Simulation summary

Compound & System & Functional & Remark & Result \\
\hline
bare amorphous InGaZnO4 & C atom (bonded to 2 H and 2 C; one of 2 alike) of intact adsorbed Ru(EtCp)2, coverage 0.86 per nm² & PBEsol ΔSCF on r2SCAN+rVV10 geometries & not checked against measurements; one small patch, and a learned potential made the glass; a bond of the surface opens & core-level C 1s binding-energy shift (relative to C bonded to 2 H and 2 C in gaseous Ru(EtCp)2) 1.09 eV \\
α-cristobalite SiO2(101) with 4.9 single silanols per nm² & band of the bend of OH bonded to Si (mixed with the Si-O stretch of OH bonded to Si; motion of the slab's own bonds; 4 modes per cell) at the reacting site before the step O-H* + SiMe2(NMe2)2 → O-SiMe(NMe2)2* + CH4, 1.6 nm² cell & rev-vdW-DF2 & not checked against measurements & out-of-plane IR intensity per cell 88 km/mol \\